Computed values

BF* + * → B* + F* on Mo(110), with * a surface site / rev-vdW-DF2 / B–F distance in the transition state, breaking bond 2.02 Å / abs(ν_imag) at the TS, rigid slab 321 1/cm / net QTAIM charge on the adsorbate in the transition state -1.05 e / ZPE(TS) − ZPE(reactant state) -0.03 eV